compound; symmetry; system; theory; result
BiSbSe3; -; sheet, +3% biaxial strain in its plane; DFT (PBE); "⟨dNN⟩ 2.886 Å; vertical height h between the lowest and highest atoms 6.782 Å; d_min(Se–first shell) 2.798 Å; maximum first-shell Se–neighbour separation r_max 3.098 Å"
Mo4SeTe7; P3m1; +1.5% biaxial strain in the (0001) plane, other dimensions held; rev-vdW-DF2; "⟨dNN⟩ 2.713 Å; d_min(Te–first shell) 2.736 Å; maximum first-shell Te–neighbour separation r_max 2.746 Å"
SrRuO3; I4/mcm; +1.6% biaxial strain in the (001) plane, other dimensions held; DFT (PBEsol); "⟨dNN⟩ 2.103 Å; d_min(Sr–first shell) 2.558 Å; maximum first-shell Sr–neighbour separation r_max 3.047 Å"
TiIrO4; Cmmm; [010]–[100] shear strain: +1.8%; DFT (PBE); "⟨dNN⟩ 1.988 Å; d_min(O–first shell) 1.986 Å; maximum first-shell O–neighbour separation r_max 1.999 Å"
InGa3Al2P6; Pm; uniaxially strained by +1.5% along [010], zero transverse strain; DFT (PBE); "⟨dNN⟩ 2.403 Å; d_min(In–first shell) 2.541 Å; maximum first-shell In–neighbour separation r_max 2.565 Å"
HgCdC2O6; R-3; +4.5% biaxial (0001) strain at constant perpendicular cell length; DFT (PBE); "⟨dNN⟩ 1.540 Å; d_min(Hg–first shell) 2.526 Å; maximum first-shell Hg–neighbour separation r_max 2.526 Å"
Al6Ga2P7N; Cm; [001]–[010] shear strain: +4.5%; DFT (PBE); "⟨dNN⟩ 2.235 Å; d_min(Al–first shell) 1.953 Å"
GaTe; -; 2D sheet, +6% in-plane biaxial strain; DFT (PBEsol); "⟨dNN⟩ 2.589 Å; vertical height h between the lowest and highest atoms 4.749 Å; d_min(Te–first shell) 2.735 Å; maximum first-shell Te–neighbour separation r_max 2.735 Å"